1. 6-atom Mo cluster on α-cristobalite SiO₂(101) at 4.9 Cl nm⁻²: r²SCAN+rVV10 (remark: this method missed its lab check; reactions weren't searched for, so a lower one may exist) energy of the configuration with broken surface bonds relative to the lowest-energy intact one -2.68 eV
2. gas-phase reaction cyclo[C(CH2CH3)CH2CH2CHCHCH] → cyclo[C(CH2)CH2CH2CHCHCH] + CH3: a collision-limit estimate on ωB97M(2)//PBE0-D3(BJ) with Lindemann falloff (remark: not checked against measurements) lg(k_upper / s⁻¹) at 300 °C, 100 Pa of N₂ -7.9